Sn2Si6C7Ge in P3m1, +2.4% biaxial strain in the (0001) plane, other dimensions held by PET-MAD-S 1.6 (machine-learned potential) → energy relative to the unstrained cell 18.19 meV/atom, mean in-plane stress, positive in tension 8.996 GPa
CoPtIr2Si4 in Pm by GGA-PBE → mean distance from the Ir site to its 10 nearest neighbours 2.636 Å
Hf2Ge2TeO in P4mm by MACE-MPA-0 (machine-learned potential) → formation energy -0.9 eV/atom
Li3Os3PdO8 in R-3m by r²SCAN → net magnetic moment 0.2 μB/atom
K4Li2AsP in Amm2, (001)-plane biaxial strain: +3% by GGA-PBE → lattice constant a 6.115 Å, lattice constant b 10.33 Å, lattice constant c 7.842 Å, density 1.851 g/cm³, mean distance to the nearest neighbour 2.935 Å, shortest distance from Li to its first shell of neighbours 2.395 Å
CsKHfF6 in P3m1 by GW (G0W0 from PBEsol) → calculated band gap 10.7 eV
InAlGa2As2Bi2 in Pm by MACE-MPA-0 (machine-learned potential) → shear modulus (Hill average) 18.53 GPa, Young's modulus (Hill average) 48.76 GPa, Poisson's ratio (Hill average) 0.316, longitudinal speed of sound in a polycrystal 3.415 km/s, transverse speed of sound in a polycrystal 1.772 km/s, elastic Debye temperature 190.3 K
MoFeB8 in C2/m by PBE+rVV10L → density of states within about 0.2 eV of the Fermi level 0.103 states/eV per atom
WSeTe, ultrathin sheet, +1.5% uniaxial strain along the shortest lattice vector by HSE06@PBE (remark: doubtful) → electron affinity 3.5 eV
GeSi6C7 in R3m by GGA-PBE → calculated band gap 1.7 eV
InBPAs in Pmm2 by GGA-PBEsol (remark: doubtful) → density of states within about 0.2 eV of the Fermi level 0.094 states/eV per atom
PtNiGe in Pm by MS2 → density of states within about 0.4 eV of the Fermi level 0.280 states/eV per atom
Fe2TeSe in P4mm by rVV10 (remark: not the ground state) → volume 21 Å³/atom
ordered PbS0.75Se0.25 in Imm2 by rev-vdW-DF2 (remark: doubtful) → mean electron effective mass 0.16 m_e
tantalum nitride in I41md by r²SCAN → hole mass (harmonic mean over directions) 0.189 m_e
barium iron tantalate in P4/mmm by GGA-PBEsol (remark: not the ground state) → formation energy -2.7 eV/atom